Calculated properties

r2SCAN on r2SCAN+rVV10 geometries run on uncovered (0001) face of ruthenium, intact adsorbed H2, adsorbed at a surface density of 0.99 × 10¹⁴ per cm² (remark: partly dissociated, with a bond stretched by over 18%; at best metastable, as a reacted form is lower) finished: work function Φ of the adsorbate/substrate system = 4.87 eV